Simulation summary

When Nb₃SbC (Cmcm) is calculated with PET-OMat-S (machine-learned potential), the lowest optical phonon at the zone centre (negative if imaginary) is 92.73 cm⁻¹.

When La₂Cr₂CSi₂ (I4/mmm) is calculated with HSE06 (remark: without LO-TO splitting), the highest zone-center phonon frequency is 507 cm⁻¹.

When LuAlH₆ (R3̄m) is calculated with LDA, the mean electron effective mass is 0.26 electron masses.

We ran PBEsol on GeSi₂O₆ (C222) ((001) in-plane biaxial strain of +1.6%, no out-of-plane cell relaxation) and found that its mean electron effective mass is 0.53 electron masses.

We ran LDA on elemental silver ((111) plane strained biaxially by -1.5%) (remark: doubtful: the k-mesh, or the interpolation on it, may be too coarse) and found that its energy relative to the unstrained cell is 5.796 meV/atom and its mean in-plane stress, positive in tension is -3.998 GPa.

We ran v2-sregTM on La₅As₄Bi (I4/mmm) (-2% [110] uniaxial strain) and found that its reflectance at 589 nm is 33.92 %, its refractive index at 589 nm is 3.088, its extinction coefficient at 589 nm is 1.408, its refractive index at 193 nm is 1.376 and its extinction coefficient at 193 nm is 2.099.

When CuAgSc₂S₃Te (Cm) is calculated with rMS-RPBEl (remark: doubtful: it includes the strain energy of another functional's geometry), the formation energy is -0.95 eV per atom.

We ran rVV10 on C₈H₆N₂O₂Se₄ (P1̄) and found that its formation energy is -0.10 eV per atom.

When MgCd₃S₄ (R3m) is calculated with r2SCAN, the hole mass (harmonic mean over directions) is 0.460 m_e.

We ran r2SCAN on ScRh₄Ga₃ (R3̄m) and found that its elastic constant C33 is 328.3 GPa, its elastic constant C44 is 74.92 GPa, its Poisson's ratio (Hill average) is 0.319, its longitudinal speed of sound in a polycrystal is 5.555 km/s, its transverse speed of sound in a polycrystal is 2.863 km/s and its elastic Debye temperature is 394.6 K.

We ran optB86b-vdW on LiNbIrAl (F4̄3m) and found that its bulk modulus is 175 GPa.

When Mg₂CdS₂Te (Cmc2₁) is calculated with r²SCANh, the calculated band gap is 3.29 eV.

When UAl3 (Pm-3m) (+0.75% uniaxial strain along [001]) is calculated with PBEsol (remark: not the ground state; without LO-TO splitting), the highest zone-center phonon frequency is 287 cm⁻¹.

When HfTi₂PdNi₃P₄ (Pm) ((001) plane strained biaxially by -1%) is calculated with PET-MAD-S 1.6 (machine-learned potential), the energy relative to the unstrained cell is 2.511 meV/atom and the mean in-plane stress, positive in tension is -2.885 GPa.

When Gd2S3-type yttria (Pnma) (-3% [010] uniaxial strain) is calculated with PBEsol, the energy relative to the unstrained cell is 11.34 meV/atom and the uniaxial stress, positive in tension is -9.615 GPa.

When Ga4BPAs4 (Imm2) (+2% biaxial strain in the (100) plane) is calculated with HSE06, the volume is 20.9 Å³ per atom.